Simulation summary

HSE06 gives SrPbSiO4 (space group P212121) a computed energy band gap of 4.95 eV.
r2SCAN+rVV10 predicts that trigonal boron monosulfide (BS) (space group P-3m1) has an electron effective mass of 0.46 m₀.
r²SCAN gives C14 Laves phase NbCo2 an EFG tensor eigenvalue Vzz for Nb of -0.42 ×10²¹ V/m², an EFG asymmetry parameter η at the Nb site of 0.00, an unsigned quadrupole coupling constant (QCC) of Nb of 3.22 MHz and a highest NQR transition frequency for Nb of 0.536 MHz.
r²SCAN gives monoclinic Zr5Te (space group C2/m) a volume-normalised absorption cross-section of a small spherical particle in water over 400–700 nm of 15 μm²/μm³ and a volume-normalised absorption cross-section of a small spherical particle in water over 700–1350 nm of 4.4 μm²/μm³.
HSE06 gives monoclinic CsAuPSeS2 (space group C2/m) a computed energy band gap of 2.38 eV.
HSE06 predicts that orthorhombic MnIn2OsO8 (space group Cmmm) has a largest absolute integrated magnetization in any Mn atomic sphere of 3.35 Bohr magnetons and a largest absolute integrated magnetization in any Os atomic sphere of 0.44 Bohr magnetons.
r²SCAN gives YNbGe (space group P4/nmm) a free-carrier plasma energy without interband screening of 3.63 eV, a lowest bare plasma energy over all polarisations of 2.23 eV, a lowest bulk plasmon energy of 16.44 eV, a solar-weighted absorptance of an optically thick sample of 50 %, a T_vis of a 10 nm film of 23 % and a spectral width of the hyperbolic regime of 0.00 eV.
r²SCAN gives cubic Ag7Al (space group Fm-3m) a C11 of 132 GPa, a C12 of 95.6 GPa and a C44 of 50.7 GPa.
r2SCAN+rVV10 predicts that triclinic C18H10CuN4O4 (space group P-1) has a G of 8.4 GPa, a modulus of elasticity in tension of 22.3 GPa, a Poisson ratio of 0.32, a crystallographic density Dx of 1.87 g cm⁻³, a bulk modulus of 18.6 GPa and a universal elastic anisotropy (AU) of 8.0.
r2SCAN+rVV10 predicts that YZnInTe3 (space group P21/m) has a Zn–Te nearest-neighbor distance of 2.64 Å, an Y–Te nearest-neighbor distance of 3.06 Å and an In–Te nearest-neighbor distance of 3.29 Å.
HSE06 gives monoclinic NaBiMn2Cl8 (space group P2/m) a computed smallest valence-to-conduction band separation at the same k-point of 4.03 eV and a bandgap calculated with spin–orbit coupling (SOC) of 3.07 eV.
r²SCAN predicts that Mg2Au8Zn (space group Immm) has an ε″ (interband, 0.5 eV) of 153, an ε″ (interband, 0.75 eV) of 73, an ε″ (interband, 1 eV) of 50, an ε″ (interband, 1.25 eV) of 39, an ε″ (interband, 1.5 eV) of 21 and an ε″ (interband, 2 eV) of 8.4.
r2SCAN+rVV10 gives orthorhombic K2InSb (space group Pbcm) a mean K Bader volume of 23.7 Å^3, a mean In Bader volume of 38.6 Å^3 and a mean Sb Bader volume of 53.3 Å^3.
r2SCAN+U gives FeV3O8 (space group Cm) a formation energy of -2.24 eV/atom.
r²SCAN gives orthorhombic Ti3AlO (space group Cmcm) a volume per atom of 13.7 Å3/atom.
HSE06 predicts that monoclinic LaTi6O12 (space group Cm) has a computed energy band gap of 1.15 eV.
r²SCAN predicts that tetragonal Ca2MgRh5Si2 (space group P4/mbm) has an ε″ (interband, 0.5 eV) of 54, an ε″ (interband, 0.75 eV) of 49, an ε″ (interband, 1 eV) of 30, an ε″ (interband, 1.25 eV) of 20, an ε″ (interband, 1.5 eV) of 20 and an ε″ (interband, 2 eV) of 16.
r²SCAN gives monoclinic K3Eu(PO4)2 (space group P21/m) a mean K Bader volume of 18.1 Å^3, a mean Eu Bader volume of 15.0 Å^3, a mean P Bader volume of 2.8 Å^3 and a mean O Bader volume of 15.5 Å^3.
r²SCAN gives tetragonal ordered LaPt2Ga0.5Al1.5 (space group P-4m2) a D(EF) with spin-orbit interaction of 0.65 per eV per atom.
r²SCAN gives orthorhombic Sr2NiRhIn4 (space group Amm2) a dip position in the reflection spectrum of 510 nm and a reflectivity at the bottom of the spectral dip of 44 %.
r2SCAN+U gives CaMg14NiO16 (space group Pmmm) a mean Ca Bader volume of 9.6 Å^3, a mean Mg Bader volume of 4.5 Å^3, a mean Ni Bader volume of 8.7 Å^3 and a mean O Bader volume of 14.1 Å^3.
r2SCAN+rVV10 gives Na2PbUSe4 (space group P2/m) a VB1–VB2 splitting in the spin channel of the VBM of 0.30 eV.
HSE06 gives tetragonal Nd2Mo2O7 (space group I41/a) (remark: 4f levels left out) a computed energy band gap of 0.89 eV.
r2SCAN+rVV10 gives C15H8ClNO2 (space group P-1) a hydrostatic pressure coefficient of the energy gap of -37.9 meV/GPa, a computed ∂Eg/∂(ln V) of 0.48 eV, a computed volume deformation potential of the minimum direct band gap of 0.42 eV and a bulk modulus of 12.5 GPa.